Calculations on CrCeSr₂O₆ [P2₁/c] with r²SCAN+U yield a Sr-site V_zz of -3.89 ×10²¹ V/m², a (V_xx − V_yy)/V_zz at the Sr site of 0.66, a magnitude of the Sr quadrupole coupling constant of 28.7 MHz, a highest ν_NQR(Sr) of 4.60 MHz, a Cr-site V_zz of -8.23 ×10²¹ V/m² and a (V_xx − V_yy)/V_zz at the Cr site of 0.07. Calculations on CsNO₂ [P3₁21] with DFT (r2SCAN) yield a Cs-site V_zz of -3.29 ×10²¹ V/m², a (V_xx − V_yy)/V_zz at the Cs site of 0.03, a magnitude of the Cs quadrupole coupling constant of 0.273 MHz, a highest ν_NQR(Cs) of 0.059 MHz, a N-site V_zz of -11.8 ×10²¹ V/m² and a (V_xx − V_yy)/V_zz at the N site of 0.33.